Calculated properties

Formula, Space group, System, Theory, Remark, Result
monoclinic HfO2, P21/c, "interstitial H next to interstitial N, charge +2", r2SCAN, such values missed their lab check, "initial-state O 1s binding-energy shift from the perfect crystal (one atom 2.9 Å from the defect's centre, the higher in value of 2 sorts there) 0.70 eV; initial-state O 1s binding-energy shift from the perfect crystal (one atom 3.3 Å from the defect's centre) 0.35 eV; initial-state O 1s binding-energy shift from the perfect crystal (one atom 3.4 Å from the defect's centre) 0.48 eV; initial-state O 1s binding-energy shift from the perfect crystal (one atom 3.9 Å from the defect's centre) 0.70 eV; initial-state O 1s binding-energy shift from the perfect crystal (one atom 4.2 Å from the defect's centre) 0.69 eV"
alpha-quartz SiO2, P3221, "F on O's site next to F on O's site, charge 0", r2SCAN, such values missed their lab check, "initial-state O 1s binding-energy shift from the perfect crystal (one atom 3.9 Å from the defect's centre, the higher in value of 2 sorts there) 0.00 eV; initial-state O 1s binding-energy shift from the perfect crystal (one atom 4.0 Å from the defect's centre) 0.20 eV; initial-state O 1s binding-energy shift from the perfect crystal (one atom 4.2 Å from the defect's centre) 0.07 eV; initial-state O 1s binding-energy shift from the perfect crystal (one atom 4.3 Å from the defect's centre) -0.12 eV"